Simulation summary

At the rev-vdW-DF2 level, the dissociation of adsorbed SiBrI into adsorbed SiBr and I on Si/Ti-terminated C54 TiSi$_{2}$(131) (a < b < c setting) (remark: the saddle has no imaginary mode on a rigid slab; further bonds break past the saddle) shows a Si-I distance in the transition state (breaking bond) of 3.72 Å and a net Bader charge on the adsorbate in the transition state of -0.92 e.